B_i point defect near the SiO2-on-Si3N4 interface (1.1 Å into the amorphous Si3N4 from interface 2, bonded to 1 N + 2 O at charge +3, bonded to 1 N + 1 O + 1 Si at charge -1) was studied in HISS (remark: one site in one model; a metastable level in HSE06; the glass itself may hold the carrier; includes a wider rearrangement of the stack; its rebonding leaves an atom further out short of a bond; the defect moves or rebonds away from this site; the same calculation in HSE06 missed its lab check), where its +2/+1 trap level above the valence band edge of amorphous Si3N4 equals 0.94 eV.